## amorphous InGaZnO4 of low density (5.53 g/cm³), Ga atom (bonded to 4 O; 2.79 Å from the defect) at an O vacancy holding one H (charge -1; as H on metal; the missing O was bonded to 1 In, 1 Ga and 1 Zn; nearest metals Ga at 1.8 Å, Zn at 1.9 Å, In at 2.6 Å, Ga at 2.8 Å and Ga at 3.4 Å)
LAK on r2SCAN geometries results
remark: such values missed their lab check; a learned potential made the glass; metals trap two of the electrons, and in HSE06 such forms are almost never as stable as charge +1
nuclear quadrupole coupling constant C_Q of ⁷¹Ga: -16.0 MHz